r2SCAN run on 49.3Al2O3-37.3ZrO2-13.4HfO2 glass (mol%) (remark: a learned potential made the glass) finished: total dielectric constant (electronic + ionic) = 14.9
r2SCAN with HSE06's shift run on amorphous Hf58La34Al8 oxide (remark: a learned potential made the glass) finished: calculated Tauc optical gap = 5.52 eV, refractive index (633 nm) = 2.039
r2SCAN+rVV10 run on Ge31Te56Se13 glass (remark: a learned potential made the glass) finished: ρ = 5.247 g/cm³, elastic modulus = 21.2 GPa, mean number of nearest neighbours = 2.64, mean bond length = 2.619 Å, energy of formation from the elements = 0.0127 eV atom⁻¹
r2SCAN+rVV10 run on 35.6HfO2-33.3SiO2-11.1Nb2O5-20ZrO2 glass (mol%) (remark: a learned potential made the glass) finished: ρ = 5.372 g/cm³, elastic modulus = 96.4 GPa, mean cationic coordination number ⟨CN⟩ = 5.37, mean bond length = 1.963 Å, energy of formation from the elements = -3.27 eV atom⁻¹
r2SCAN run on amorphous Y82Zr11Mg7 oxynitride with 28% N (remark: a learned potential made the glass) finished: total dielectric constant (electronic + ionic) = 22.4
r2SCAN+rVV10 run on 55.7SiO2-41.2ZrO2-3.1Al2O3 glass (mol%) (remark: a learned potential made the glass) finished: ρ = 3.528 g/cm³, elastic modulus = 86.8 GPa, mean cationic coordination number ⟨CN⟩ = 4.83, mean bond length = 1.878 Å, energy of formation from the elements = -3.22 eV atom⁻¹
r2SCAN+rVV10 run on Ge9As5In5Se81 glass (remark: a learned potential made the glass) finished: ρ = 4.400 g/cm³, elastic modulus = 15.3 GPa, mean number of nearest neighbours = 2.42, mean bond length = 2.433 Å, energy of formation from the elements = -0.0786 eV atom⁻¹
a learned potential run on Ge33As7Se60 glass finished: ρ = 4.247 g/cm³, atomic density (N) = 33.39 atoms/nm³, mean number of nearest neighbours per atom = 2.744
r2SCAN run on Si0.63Mg0.37O1.397N0.155 glass (remark: a learned potential made the glass) finished: form. energy = -2.716 eV atom⁻¹
r2SCAN+rVV10 run on 25.2Ta2O5-47.3HfO2-22.9La2O3-4.6Al2O3 glass (mol%) (remark: a learned potential made the glass) finished: ρ = 7.688 g/cm³, elastic modulus = 104 GPa, mean cationic coordination number ⟨CN⟩ = 6.35, mean bond length = 2.192 Å, energy of formation from the elements = -3.50 eV atom⁻¹
r2SCAN with HSE06's shift run on amorphous Ge43Si19Te38 (remark: a learned potential made the glass; this method failed a lab check: Tauc gap, between like materials) finished: calculated Tauc optical gap = 0.639 eV
r2SCAN with HSE06's shift run on As36Se64 glass (remark: a learned potential made the glass) finished: refractive index (1550 nm) = 2.802
r2SCAN+rVV10 run on amorphous Hf88Zr7Si5 oxide (remark: a learned potential made the glass) finished: ρ = 8.797 g/cm³, elastic modulus = 148 GPa, mean cationic coordination number ⟨CN⟩ = 6.27, mean bond length = 2.091 Å, energy of formation from the elements = -3.68 eV atom⁻¹
r2SCAN+rVV10 run on Ga24Sb18Se33Te25 glass (remark: a learned potential made the glass) finished: ρ = 5.197 g/cm³, elastic modulus = 26.3 GPa, mean number of nearest neighbours = 2.95, mean bond length = 2.611 Å, energy of formation from the elements = -0.330 eV atom⁻¹
r2SCAN run on 60.1HfO2-21.7Al2O3-18.2Ta2O5 glass (mol%) (remark: a learned potential made the glass) finished: total dielectric constant (electronic + ionic) = 16.0
r2SCAN run on amorphous Sn57In43 oxide (remark: a learned potential made the glass) finished: total dielectric constant (electronic + ionic) = 14.4
r2SCAN+rVV10 run on 39.7Al2O3-41.3SiO2-19Nb2O5 glass (mol%) (remark: a learned potential made the glass) finished: ρ = 3.238 g/cm³, elastic modulus = 93.6 GPa, mean cationic coordination number ⟨CN⟩ = 4.51, mean bond length = 1.788 Å, energy of formation from the elements = -3.02 eV atom⁻¹
a learned potential run on 39.1Al2O3-34.8Ta2O5-26.1SiO2 glass (mol%) finished: ρ = 4.764 g/cm³, atomic density (N) = 70.89 atoms/nm³, mean cationic coordination number = 4.705
r2SCAN with HSE06's shift run on amorphous Ge38Ga26As5Se31 (remark: a learned potential made the glass) finished: refractive index (1550 nm) = 3.997
r2SCAN run on amorphous Fe46Co38B16 (remark: a learned potential made the glass) finished: ρ = 7.849 g/cm³, mean number of nearest neighbours = 12.4, mean bond length = 2.476 Å, energy of formation from the elements = 0.0207 eV atom⁻¹
r2SCAN run on 72ZrO2-28SiO2 glass (mol%) (remark: a learned potential made the glass) finished: total dielectric constant (electronic + ionic) = 16.0
r2SCAN run on amorphous Ta69Hf20Si11 oxide (remark: a learned potential made the glass) finished: total dielectric constant (electronic + ionic) = 17.6
r2SCAN+rVV10 run on Sb35Te40Se25 glass (remark: a learned potential made the glass) finished: ρ = 5.657 g/cm³, elastic modulus = 21.5 GPa, mean number of nearest neighbours = 2.65, mean bond length = 2.803 Å, energy of formation from the elements = -0.0699 eV atom⁻¹
r2SCAN with HSE06's shift run on Al0.71Hf0.29O1.388N0.172 glass (remark: a learned potential made the glass) finished: calculated Tauc optical gap = 5.01 eV, refractive index (633 nm) = 1.874
r2SCAN with HSE06's shift run on As25Ge25Se50 glass (remark: a learned potential made the glass) finished: refractive index (1550 nm) = 3.001
r2SCAN with HSE06's shift run on As36Ge28S36 glass (remark: a learned potential made the glass) finished: refractive index (1550 nm) = 3.018
r2SCAN with HSE06's shift run on amorphous Si64C17N14O5 at 2.610 g/cm³ (remark: a learned potential made the glass; this method failed a lab check: refractive index) finished: refractive index (633 nm) = 3.415
r2SCAN run on amorphous Ta50Nb44Si6 oxide (remark: a learned potential made the glass) finished: total dielectric constant (electronic + ionic) = 20.2
r2SCAN+rVV10 run on 56.2TiO2-39.6SiO2-4.2Ta2O5 glass (mol%) (remark: a learned potential made the glass) finished: ρ = 3.590 g/cm³, elastic modulus = 84.4 GPa, mean cationic coordination number ⟨CN⟩ = 4.78, mean bond length = 1.816 Å, energy of formation from the elements = -3.12 eV atom⁻¹
r2SCAN run on amorphous Sn57In35Zn8 oxide (remark: a learned potential made the glass) finished: total dielectric constant (electronic + ionic) = 15.8
r2SCAN with HSE06's shift run on 83SiO2-8.8P2O5-8.2Al2O3 glass (mol%) (remark: a learned potential made the glass) finished: calculated Tauc optical gap = 7.32 eV, refractive index (633 nm) = 1.497
r2SCAN+rVV10 run on amorphous Si45H36N19 at 2.043 g/cm³ (remark: a learned potential made the glass) finished: elastic modulus = 73.7 GPa, mean bond length = 2.021 Å, energy of formation from the elements = -0.254 eV atom⁻¹, P = 1.2 GPa